| Formula | Space group | System | Method | Result | measured |
|---|---|---|---|---|---|
| ReRuB4 | P-6m2, #187 | V(Ru)^0, supercell size: 24 atoms | DFT (r2SCAN) | average outward movement of the atoms coordinating the defect site -0.042 Å; maximum host-atom displacement 0.100 Å | - |
| cuprite Cu2O | - | (111) slab, 7.3 Å thick | PBE+U+D3(BJ) | electron affinity (EA) 3.8 eV | Cu2O (cuprite, Pn-3m): electron affinity = 3.1 eV (300 K, approximate) |